Computed values

- orthorhombic TaScBa2O6 (space group Pmm2, orthorhombic): PBEsol lowest optical phonon at the zone centre (negative if imaginary) -41.78 cm⁻¹
- MoW2S6, 2D sheet, +2.4% uniaxial strain in its plane, at right angles to a shortest lattice vector, other dimensions held: PBE electron affinity 4.13 eV
- trigonal VTi2S2Se4 (space group P3m1, trigonal), +1.5% uniaxial strain along [1-100]: LDA net magnetic moment 0.09 μB/atom
- trigonal Cd3S2Se (space group P3m1, trigonal), at 3 GPa: GW (G0W0@PBEsol) theoretical band gap 1.42 eV